Simulation summary

compound; symmetry; system; functional; remark; result
CaSc2Zr3N6; P-1; Ti substituting for Zr (site 2 of 2), 1 in 9; PBEsol; -; ΔE_sub 0.6 eV
ordered HgS0.1Se0.1Te0.8; P1, #1; Sb on the Te site (site 7 of 8), 1/16 substitution; TM; doubtful: it includes the strain energy of another functional's geometry; ΔE_sub 0.8 eV
Ag2CuAl (110); P4mm, #99; slab thickness = 6.4 Å; r2SCAN; -; "average distance from each atom to its closest neighbor 2.572 Å; film thickness measured between the outermost atomic centers 4.320 Å; shortest interatomic distance 2.431 Å"
Rh2PdAl3; P4/mmm, #123; -; PBEsol; -; E_form -1.0 eV/atom
Ta2AlC MAX phase; P63/mmc; Mg substituting for Al, 1 in 8; r2SCAN; -; "unit-cell parameter a 3.076 Å; lattice parameter c 14.05 Å; mean dopant–neighbour distance over the 12 closest atoms 2.991 Å; relative variation of the volume per atom 0.809 %"
Lu5Ir2; C2/c; (001) surface, 7.0 Å film; HSE06; -; WF 3.2 eV
Si2N2O; Cmc21; In substituting for Si, 1 in 16; HSE06; doubtful: it includes the strain energy of another functional's geometry; ΔE_sub 7.1 eV
Cd2AlGaBi2Te2; Pm; -; r2SCAN; -; V/N 34 A^3/atom
TiRh; -; (001)-oriented film, about 8 Å thick, with gold in place of the outermost rhodium; PBEsol; -; "DOS within ~0.2 eV of E_F 0.912 states/eV per atom; spin polarization near the Fermi level -0.91 %; largest local spin magnetic moment μ_spin 0.434 Bohr magnetons"
TiV3In2C2; P3m1; neutral In-on-Ti antisite, 32-atom cell; LDA; -; DOS within ~0.4 eV of E_F 0.639 states/eV per atom
MnB4; Pnnm; (010) surface, 13.3 Å film; HSE06; -; magnetization M 0.2 μB/atom
CsMgTlCl6; P312, #149; -; LDA; -; calculated minimum direct energy gap 2.406 eV